Calculated properties

the reaction TaCl5(g) + H2(g) + NH3(g) → TaN(s) + 5 HCl(g) was studied in RPBE//rev-vdW-DF2 (remark: this method missed its lab check, putting depositions too far uphill), where its reaction energy from total electronic energies equals 2.58 eV, its ΔG at 200 °C with each gas at 1 bar equals 1.14 eV, its ΔG at 300 °C with each gas at 1 bar equals 0.90 eV and its ΔG at 400 °C with each gas at 1 bar equals 0.65 eV. Within RPBE//rev-vdW-DF2, the reaction Co(iPr-amd)2(g) + 12 H2O2(g) → Co(s) + 12 CO2(g) + 4 HCN(g) + 27 H2(g) (iPr-amd: N,N'-diisopropylacetamidinate) (remark: this method missed its lab check, putting depositions too far uphill) is found to have a reaction energy from total electronic energies of -23.31 eV, a ΔG at 200 °C with each gas at 1 bar of -46.94 eV, a ΔG at 300 °C with each gas at 1 bar of -50.68 eV and a ΔG at 400 °C with each gas at 1 bar of -54.46 eV. the reaction 3 Al(C2H5)3(g) + Ni(CH2CHCH2)2(g) → NiAl(s) + 2 Al(CH2CHCH2)(C2H5)2(g) + 5 C2H4(g) + 5/2 H2(g) was studied in rev-vdW-DF2 (remark: this method missed its lab check, putting depositions too far uphill), where its reaction energy from total electronic energies equals 2.23 eV, its ΔG at 200 °C with each gas at 1 bar equals -1.73 eV, its ΔG at 300 °C with each gas at 1 bar equals -2.42 eV and its ΔG at 400 °C with each gas at 1 bar equals -3.11 eV. Within r2SCAN+rVV10//rev-vdW-DF2, the reaction Ni(EtCp)2(g) + 2 SiH3N(CH3)2(g) → NiSi2(s) + 2 cyclo[C(CHCH3)CHCHCHCH](g) + 2/7 cyclo[C(CCH2)CHCHCHCH](g) + 2 HCN(g) + 57/7 H2(g) (remark: this method missed its lab check, putting depositions too far uphill) is found to have a reaction energy from total electronic energies of 7.35 eV, a ΔG at 200 °C with each gas at 1 bar of 0.17 eV, a ΔG at 300 °C with each gas at 1 bar of -1.03 eV and a ΔG at 400 °C with each gas at 1 bar of -2.25 eV. Within optB88-vdW//rev-vdW-DF2, the reaction Pt(MeCp)(CH3)3(g) + 26 O3(g) → Pt(s) + 9 CO2(g) + 26 O2(g) + 8 H2O(g) (remark: this method missed its lab check, putting depositions too far uphill) is found to have a reaction energy from total electronic energies of -90.37 eV, a ΔG at 200 °C with each gas at 1 bar of -100.69 eV, a ΔG at 300 °C with each gas at 1 bar of -102.94 eV and a ΔG at 400 °C with each gas at 1 bar of -105.13 eV. the reaction 13 Al(CH3CH(CH2)CH3)3(g) + 9 Cu(P(CH3)3)Cp(g) → Cu9Al4(s) + 9 Al(CH3CH(CH2)CH3)2Cp(g) + 21 CH3C(CH2)CH3(g) + 9 P(CH3)3(g) + 21/2 H2(g) was studied in r2SCAN+rVV10//rev-vdW-DF2 (remark: this method missed its lab check, putting depositions too far uphill), where its reaction energy from total electronic energies equals 7.45 eV, its ΔG at 200 °C with each gas at 1 bar equals -14.57 eV, its ΔG at 300 °C with each gas at 1 bar equals -18.46 eV and its ΔG at 400 °C with each gas at 1 bar equals -22.36 eV. Within rev-vdW-DF2, the reaction WH2Cp2(g) + 1/4 CH3CH(CH3)OH(g) → W(s) + 7/2 CH3CCH(g) + 1/4 CO(g) (remark: this method missed its lab check, putting depositions too far uphill) is found to have a reaction energy from total electronic energies of 4.90 eV, a ΔG at 200 °C with each gas at 1 bar of 2.37 eV, a ΔG at 300 °C with each gas at 1 bar of 1.87 eV and a ΔG at 400 °C with each gas at 1 bar of 1.37 eV. Within optB88-vdW//rev-vdW-DF2, the reaction Ru(hfac)2(CO)2(g) + 2 AlH3(N(CH3)3)(g) → Ru(s) + 2 AlH2(hfac)(g) + 2 N(CH3)3(g) + 2 CO(g) + H2(g) (hfac: hexafluoroacetylacetonate) (remark: this method missed its lab check, putting depositions too far uphill) is found to have a reaction energy from total electronic energies of 0.16 eV, a ΔG at 200 °C with each gas at 1 bar of -3.08 eV, a ΔG at 300 °C with each gas at 1 bar of -3.70 eV and a ΔG at 400 °C with each gas at 1 bar of -4.31 eV. Within rev-vdW-DF2, the reaction Ir(hfac)(CO)2(g) + 5 NH3(g) → Ir(s) + 2 CO2(g) + 5 HCN(g) + 5/2 H2(g) + 6 HF(g) (hfac: hexafluoroacetylacetonate) (remark: this method missed its lab check, putting depositions too far uphill) is found to have a reaction energy from total electronic energies of 5.85 eV, a ΔG at 200 °C with each gas at 1 bar of -1.91 eV, a ΔG at 300 °C with each gas at 1 bar of -3.29 eV and a ΔG at 400 °C with each gas at 1 bar of -4.67 eV. Rh(CH2CHCH2)3(g) + 17/2 O3(g) → Rh(s) + 9 CO2(g) + 15/2 H2O(g) was studied in r2SCAN+rVV10//rev-vdW-DF2 (remark: this method missed its lab check, putting depositions too far uphill), where its reaction energy from total electronic energies equals -69.25 eV, its ΔG at 200 °C with each gas at 1 bar equals -73.45 eV, its ΔG at 300 °C with each gas at 1 bar equals -74.41 eV and its ΔG at 400 °C with each gas at 1 bar equals -75.35 eV. Within RPBE//rev-vdW-DF2, the reaction Ti(CH3)2Cp2(g) + 4 SiH3Cl(g) → TiSi2(s) + 2 SiCl2(g) + 5 C2H4(g) + 2 CH4(g) (remark: this method missed its lab check, putting depositions too far uphill) is found to have a reaction energy from total electronic energies of -0.20 eV, a ΔG at 200 °C with each gas at 1 bar of -2.72 eV, a ΔG at 300 °C with each gas at 1 bar of -3.34 eV and a ΔG at 400 °C with each gas at 1 bar of -3.95 eV. the reaction 1/2 [ScI3]2(g) + 4 SiCl4(g) + 7/2 H2(g) → ScSi(s) + 3 SiCl3I(g) + 7 HCl(g) was studied in RPBE//rev-vdW-DF2 (remark: this method missed its lab check, putting depositions too far uphill), where its reaction energy from total electronic energies equals 6.36 eV, its ΔG at 200 °C with each gas at 1 bar equals 4.69 eV, its ΔG at 300 °C with each gas at 1 bar equals 4.34 eV and its ΔG at 400 °C with each gas at 1 bar equals 4.00 eV.